First-principles data

formula, symmetry, case, functional, remark, result
Hf4N5Nb, I4/m, "neutral missing hafnium atom (v_Hf), 30-atom cell, from the pure elements", WC, doubtful: it includes the strain energy of another functional's geometry, E_f 2.58 eV
thorium(IV) nitride, R-3m, "neutral missing thorium atom (v_Th) (6-fold site), 28-atom cell", r²SCAN, doubtful, net spin magnetic moment per cell 0.417 Bohr magnetons; largest on-site spin moment 0.045 Bohr magnetons
Ti3Ru4Al, -, "(100) film, about 9 Å thick ({110} on the underlying cubic axes), with Ga for the outermost Al", HSE06, -, theoretical band-gap energy 0.00 eV
CN2Nb6, P-31m, "(10-10) facet, 13.8 Å film", rev-vdW-DF2, -, D(E) averaged from about 0.2 eV below to about 0.2 eV above EF 0.609 states/eV per atom
RuTi, -, "thin (110)-oriented layer, about 9 Å thick", LDA, -, theoretical band-gap energy 0.00 eV
MoRhTi3, Cmcm, "(001) facet, 6.6 Å film", HSE06, -, work function φ 4.49 eV
pyrite-type lithium superoxide, -, "(001) facet, 7.2 Å film", GGA-PBEsol, -, D(E) averaged from about 0.2 eV below to about 0.2 eV above EF 0.979 states/eV per atom
ScVO4, P2/c, -, HSE06, -, formation energy -2.94 eV/atom
La2O6ScY, Pm, "neutral missing oxygen atom (v_O) (site 3 of 6), 30-atom cell, from the pure elements", LDA, doubtful: it includes the strain energy of another functional's geometry, E_f 6.47 eV
FeCr2O4, Cmcm, "neutral Cr vacancy, 42-atom cell, from the pure elements", GGA-PBEsol, -, E_f 0.19 eV
Co5Ir4, I4/mmm, "(110) facet, 11.0 Å film", HISS, -, net magnetic moment μ 1.42 Bohr magnetons per atom
AgAuNi2Sn4, C2/m, -, AM05, doubtful: it includes the strain energy of another functional's geometry, formation energy -0.21 eV/atom